cubic Cl6NbRb2 [Fm-3m, #225], neutral He interstitial defect (He_i), 36 atoms per supercell | HSE12 (remark: doubtful: the run may have ended in a false, metastable or unconverged electronic or spin state) | density of states within about 0.4 eV of the Fermi energy: 0.372 states/eV per atom
cubic FeGaHfRu [F-43m, #216], neutral Fe-on-Ru antisite defect (Fe_Ru), 32 atoms per supercell | DFT (PBEsol) | density of states within about 0.4 eV of the Fermi energy: 0.967 states/eV per atom | spin polarization near the Fermi level: -52.00 % | total magnetic moment per cell: 6.745 μB | largest single-site spin moment (m_max): 1.223 μB
TaNb5C3 [R3] | r²SCAN+SOC (remark: doubtful: the average over energy may be far from the value at the Fermi level itself, and can even change the other way) | density of states within about 0.4 eV of the Fermi energy: 0.364 states/eV per atom
cubic ErPt2 [Fd-3m, #227], Zr incorporated on the Er sublattice (Zr_Er), sublattice concentration 1/8 | DFT (PBEsol) (remark: not the ground state; doubtful) | density of states within about 0.4 eV of the Fermi energy: 1.956 states/eV per atom | total magnetic moment per cell: 17.81 μB